clean (100) surface of TiN, MoCl5 adsorbed on a full inhibitor layer of butyltrihydroxysilane (bound by Si(nBu)(OH)3 → SiC4H11O3* + ½ H2; 5.6 per nm²), A = 1.78 nm² per cell | r²SCAN+rVV10 (remark: the adsorbed precursor is ionized, so this holds only at about one per cell) | shortest distance from the molecule's Mo to an inhibitor's H: 2.98 angstrom | height of the precursor's Mo relative to the undisturbed layer's topmost non-H atom: 3.2 angstrom | net Bader charge on the adsorbed molecule: -0.49 e
bare Mo(110) slab, MoO2Cl2 adsorbed on a full inhibitor layer of 1-hexyne (bound by BuCCH → C6H9* + ½ H2; 5.9 per nm²), less one molecule per cell,, A = 1.54 nm² per cell | r²SCAN+rVV10 (remark: it binds more strongly between the inhibitors) | shortest distance from the molecule's Mo to an inhibitor's H: 3.01 angstrom | height of the precursor's Mo relative to the undisturbed layer's topmost non-H atom: 0.8 angstrom | net Bader charge on the adsorbed molecule: -0.31 e
OH-terminated amorphous Al2O3 (7.2 OH nm⁻²), MoO2Cl2 adsorbed on a full inhibitor layer of acetylacetone (enol) (bound by Hacac + OH* → C5H7O2* + H2O; 3.6 per nm²), A = 1.11 nm² per cell | r²SCAN+rVV10 (remark: one patch of a glass that a learned potential made; the slab has a lower form) | shortest distance from the molecule's Mo to an inhibitor's H: 3.18 angstrom | height of the precursor's Mo relative to the undisturbed layer's topmost non-H atom: 1.3 angstrom | net Bader charge on the adsorbed molecule: -0.10 e
bare TiSi2 (C54) (001), MoO2Cl2 adsorbed on a full inhibitor layer of ethanol (bound by EtOH → C2H5O* + H*; 5.1 per nm²), A = 1.57 nm² per cell | r²SCAN+rVV10 (remark: it binds more strongly between the inhibitors; the slab has a lower form) | shortest distance from the molecule's Mo to an inhibitor's H: 3.27 angstrom | height of the precursor's Mo relative to the undisturbed layer's topmost non-H atom: 2.4 angstrom | net Bader charge on the adsorbed molecule: -0.37 e